Calculated properties

## corundum (Al$_2$O$_3$), N on the O site, charge -1, C2 symmetry
r²SCAN results
average N–Al bond length over 4 bonds to the defect N: 1.853 angstrom
total spin magnetic moment: 0 μ_B